{"formula": "rhombohedral YOF", "sg": "R-3m", "case": "Ba on Y's site", "xc": "DD-RSH-CAM", "d_NN(Ba–O) at q = -1 [angstrom]": 2.53, "off-center distance of the Ba dopant, charge state -1 [angstrom]": 0.13}
{"formula": "Pb2ZrTiO6", "sg": "R3m", "case": "Ba on Zr's site", "xc": "HSE06", "remark": "this charge state isn't settled", "d_NN(Ba–O) at q = +2 [angstrom]": 2.43, "off-center distance of the Ba dopant, charge state +2 [angstrom]": 0.76, "d_NN(Ba–O) at q = +1 [angstrom]": 2.51, "off-center distance of the Ba dopant, charge state +1 [angstrom]": 0.85, "d_NN(Ba–O) at q = 0 [angstrom]": 2.51, "off-center distance of the Ba dopant, charge state 0 [angstrom]": 0.84}